{"formula": "rutile (titanium dioxide)", "case": "Rh dopant on a Ti site (Rh_{Ti}), charge +1, spin 1, about Cs symmetry, nucleus: Ti with 6 O at 1.92 to 2.04 Å, 2.99 Å from the atom with the most spin, mean of 2 alike", "xc": "DD-PBE0 on HSE06 geometries", "remark": "hardly checked against measurements for such a metal", "isotropic part of the ⁴⁷Ti hyperfine tensor [MHz]": 0.52, "⁴⁷Ti anisotropic hyperfine coupling b (A∥ = a + 2b) [MHz]": -0.14}
{"formula": "m-hafnium oxide", "case": "Ti–Si complex (Ti_{Hf}–Si_{Hf}), charge +1, spin 1/2, about C1 symmetry, nucleus: Ti with 6 O at 1.81 to 2.28 Å, part of the defect, 3.16 Å from the atom with the most spin", "xc": "DFT-HSE06", "remark": "transition-metal guests' couplings missed their lab check; a lower, rearranged state exists", "isotropic part of the ⁴⁷Ti hyperfine tensor [MHz]": 0.17, "⁴⁷Ti anisotropic hyperfine coupling b (A∥ = a + 2b) [MHz]": -0.09}
{"formula": "tetragonal strontium titanate", "sg": "I4/mcm, No. 140", "case": "Co dopant on a Ti site (Co_{Ti}), charge +1, spin 1, about C1 symmetry, nucleus: Ti with 6 O at 1.84 to 2.11 Å, 3.96 Å from the atom with the most spin", "xc": "r2SCAN on HSE06 geometries", "remark": "hardly checked against measurements for such a metal; a lower, rearranged state exists; some of the distortion may be the host's own; in a test radical the isotropic part was over 25% off the all-electron value", "isotropic part of the ⁴⁷Ti hyperfine tensor [MHz]": 0.07, "⁴⁷Ti anisotropic hyperfine coupling b (A∥ = a + 2b) [MHz]": 0.20}